According to transition-state theory on PBEsol with r2SCAN+rVV10's prefactor, an isolated Cu adatom at the A step of stepped Au(111) (square microfacet) (remark: the same calculation in r2SCAN+rVV10 missed its lab check on barriers; the prefactor is assumed, and may be tenfold off) has a single-path rate of adatom descent at the step via atomic exchange at 25 °C of 5.9e+08 s⁻¹, a single-path rate of adatom descent at the step via atomic exchange at 100 °C of 3.1e+09 s⁻¹, a single-path rate of adatom descent at the step via atomic exchange at 250 °C of 2.1e+10 s⁻¹ and a single-path rate of adatom descent at the step via atomic exchange at 400 °C of 6e+10 s⁻¹.
At the transition-state theory on PBEsol with r2SCAN+rVV10's prefactor level, an isolated Mn adatom at the A step of stepped Al(111) (square microfacet) (remark: the same calculation in r2SCAN+rVV10 missed its lab check on barriers; the adatom is metastable, as it's lower once it enters or rearranges the surface; the prefactor is assumed, and may be tenfold off; only a scale, as the barrier is under 3 kT) shows a single-path rate of adatom descent at the step via atomic exchange at 100 °C of 1.9e+11 s⁻¹, a single-path rate of adatom descent at the step via atomic exchange at 250 °C of 3.8e+11 s⁻¹ and a single-path rate of adatom descent at the step via atomic exchange at 400 °C of 5.6e+11 s⁻¹.
According to transition-state theory on r2SCAN+rVV10, an isolated Zr adatom at the A step of stepped Re(0001) (square microfacet) (remark: this method missed its lab check on barriers; the prefactor is assumed, and may be tenfold off) has a single-path rate of adatom descent at the step via atomic exchange at 25 °C of 0.024 s⁻¹, a single-path rate of adatom descent at the step via atomic exchange at 100 °C of 15 s⁻¹, a single-path rate of adatom descent at the step via atomic exchange at 250 °C of 23000 s⁻¹ and a single-path rate of adatom descent at the step via atomic exchange at 400 °C of 1.3e+06 s⁻¹.
According to transition-state theory on RPBE with r2SCAN+rVV10's prefactor, a single Co adatom at a close-packed step on the Ag(100) surface (remark: the same calculation in r2SCAN+rVV10 missed its lab check on barriers; the prefactor is assumed, and may be tenfold off) has a single-path rate of adatom descent at the step via atomic exchange at 25 °C of 1.2e+09 s⁻¹, a single-path rate of adatom descent at the step via atomic exchange at 100 °C of 5.9e+09 s⁻¹, a single-path rate of adatom descent at the step via atomic exchange at 250 °C of 3.7e+10 s⁻¹ and a single-path rate of adatom descent at the step via atomic exchange at 400 °C of 1e+11 s⁻¹.
According to transition-state theory on r2SCAN+rVV10 with PBEsol's prefactor, an isolated Sb adatom at the A step of stepped Ru(0001) (square microfacet) (remark: this method missed its lab check on barriers; the program warned about an electronic state; the slab's magnetism may be an artefact; the prefactor is assumed, and may be tenfold off) has a single-path rate of adatom descent at the step via atomic exchange at 25 °C of 0.011 s⁻¹, a single-path rate of adatom descent at the step via atomic exchange at 100 °C of 8.2 s⁻¹, a single-path rate of adatom descent at the step via atomic exchange at 250 °C of 15000 s⁻¹ and a single-path rate of adatom descent at the step via atomic exchange at 400 °C of 950000 s⁻¹.
According to transition-state theory on r2SCAN+rVV10, a single W atom adsorbed at the B step edge (triangular microfacet) of Os(0001) (remark: this method missed its lab check on barriers; the prefactor is assumed, and may be tenfold off) has a single-path rate of adatom descent at the step via atomic exchange at 25 °C of 2.8e-05 s⁻¹, a single-path rate of adatom descent at the step via atomic exchange at 100 °C of 0.071 s⁻¹, a single-path rate of adatom descent at the step via atomic exchange at 250 °C of 550 s⁻¹ and a single-path rate of adatom descent at the step via atomic exchange at 400 °C of 79000 s⁻¹.